First-principles data

According to PBEsol+DMFT, tetragonal Co₃MoPt₃Ti in P4̄m2 has a largest lasting moment of a d shell in the paramagnet of 0.979 μB, a largest instantaneous moment of a d shell of 1.790 μB and a mass enhancement of the quasiparticles of 1.927.

According to PBEsol+DMFT, CrPt7 in I4/mmm has a largest lasting moment of a d shell in the paramagnet of 3.354 μB and a largest instantaneous moment of a d shell of 3.632 μB.